Calculated properties

Task: estimate the r²SCAN result for Pt$_{2}$Ta$_{8}$C$_{7}$ (space group P$\bar{3}$m1).
Answer: compression modulus 298 GPa

Q: What does r²SCAN give for Ba2C3 (space group C2/m)?
A: The compression modulus is 49 GPa.

Q: What does r2SCAN+rVV10 give for InZnAgTe$_{3}$ (space group Cm)?
A: The compression modulus is 47 GPa.

Task: estimate the r²SCAN result for BiPt$_{2}$Sm$_{5}$ (space group I4/mcm).
Answer: compression modulus 64 GPa

Task: estimate the r²SCAN result for hexagonal ZrO.
Answer: compression modulus 211 GPa

Q: What does r2SCAN+rVV10 give for Sb8Te9 (space group R-3m)?
A: The compression modulus is 33 GPa.

Q: What does r²SCAN give for Ti$_{4}$Cu$_{3}$NaO$_{12}$ (space group Im$\bar{3}$)?
A: The compression modulus is 225 GPa.

Q: What does r²SCAN give for SnSiS4 (space group I-4)?
A: The compression modulus is 21 GPa.

Task: estimate the r²SCAN result for Al$_{4}$ZnBaSi$_{2}$ (space group P4/mmm).
Answer: compression modulus 56 GPa

Task: estimate the r2SCAN+U+rVV10 result for NiHN$_{3}$O$_{9}$ (space group Cc).
Answer: compression modulus 22 GPa

Task: estimate the r²SCAN result for ScWC2 (space group P63/mmc).
Answer: compression modulus 268 GPa

Q: What does r²SCAN give for AlFeNb (space group Imma)?
A: The compression modulus is 162 GPa.